Calculated properties

crystal; symmetry; theory; net magnetization [Bohr magnetons per atom]
orthorhombic Cd2AgTlTe4; Pmn2_1; r2SCAN+rVV10; 0.00